formula, space group, system, method, density of electronic states g(E) within roughly 0.2 eV on either side of the Fermi level [states/eV per atom]
YCaO4, "Cm, monoclinic", -, LDA, 0.900
Au2Ni4Si7 (001) surface, "C2/m, monoclinic", 22.4 Å thick, LDA, 0.320
La2AgF8, C2/m, "(010) surface, 16.9 Å film", r2SCAN, 0.438
MgPd2As, -, "(001) film, about 8 Å thick (on the ordered crystal's own axes)", PBEsol, 0.460
Au2NiLa (001) surface, "Cmcm, orthorhombic", 15.0 Å thick, HISS, 0.331
PtY2Si (001) surface, "P2_1/m, monoclinic", 14.6 Å thick, PBEsol, 0.465
Hf2CSb, P63/mmc, "(11-20) surface, 8.4 Å film", rev-vdW-DF2, 0.406
SnZn5Sc6 (010) surface, "Cmmm, orthorhombic", 21.3 Å thick, HSE06, 0.686
In2IrBa (110) surface, "Cmcm, orthorhombic", 8.2 Å thick, r2SCAN+D3(BJ)-ATM, 0.724
AlGa3Ca2, "Cm, monoclinic", -, HSEsol, 0.255
LaBa2O3, -, "(001)-oriented film, about 12 Å thick, orientation given in the ordered crystal's axes, with calcium in place of the outermost barium", r2SCAN, 0.367
RuZr5 (110) surface, "P4/mmm, tetragonal", 9.2 Å thick, EV93, 1.199
VP4, C2/c, "(001) surface, 10.8 Å film", LDA, 0.476
BiSc2Te (11-20) surface, "R-3m, rhombohedral", 4.2 Å thick, r2SCAN, 0.879
NiPt2Ta (100) surface, "Pmmn, orthorhombic", 11.0 Å thick, SG4, 0.513
TiZr2HfN4, "C2/m, monoclinic", -, SOGGA, 0.365